With r2SCAN meta-GGA, we obtain for triclinic Ba2O9P2Te (space group P-1) a shortest P–O bond length of 1.51 Å, a shortest Te–O bond length of 1.92 Å and a shortest Ba–O bond length of 2.67 Å.

With r2SCAN meta-GGA, we obtain for Cu4HfS4 (space group I-42m) a shortest Cu–S bond length of 2.30 Å and a shortest Hf–S bond length of 2.38 Å.

Calculations on 1T-nickel ditelluride with r2SCAN+rVV10 yield a shortest Ni–Te bond length of 2.58 Å.

Calculations on rhombohedral strontium ruthenium oxide (Sr3RuO6) (space group R-3) with r2SCAN meta-GGA yield a shortest Ru–O bond length of 1.93 Å and a shortest Sr–O bond length of 2.46 Å.

Calculations on monoclinic As3Ge2Mg2P (space group C2) with r2SCAN meta-GGA yield a shortest Ge–P bond length of 2.34 Å, a shortest Ge–As bond length of 2.43 Å and a shortest Mg–P bond length of 2.55 Å.

Calculations on orthorhombic O7P2V (space group Fdd2) with r2SCAN+U yield a shortest P–O bond length of 1.48 Å and a shortest V–O bond length of 1.58 Å.

With r2SCAN+rVV10, we obtain for rhombohedral cesium nonachlorodithallate(III) (space group R-3c) a shortest Tl–Cl bond length of 2.51 Å and a shortest Cs–Cl bond length of 3.61 Å.

Calculations on InSbSe3 (space group Pnma) with r2SCAN+rVV10 yield a shortest Sb–Se bond length of 2.64 Å and a shortest In–Se bond length of 2.68 Å.

Calculations on monoclinic F8LaSb (space group P21/m) with r2SCAN meta-GGA yield a shortest Sb–F bond length of 1.85 Å and a shortest La–F bond length of 2.32 Å.

Calculations on CaSnTe2 (space group P4/mmm) with r2SCAN+rVV10 yield a shortest Ca–Te bond length of 3.17 Å and a shortest Sn–Te bond length of 3.17 Å.

With r2SCAN meta-GGA, we obtain for SrMnOSe (space group P21/m) a shortest Mn–O bond length of 1.88 Å, a shortest Sr–O bond length of 2.41 Å and a shortest Mn–Se bond length of 2.56 Å.

With r2SCAN meta-GGA, we obtain for cubic silver aluminum chromium sulfide (AgAlCr4S8) (space group F-43m) a shortest Al–S bond length of 2.30 Å, a shortest Cr–S bond length of 2.35 Å and a shortest Ag–S bond length of 2.43 Å.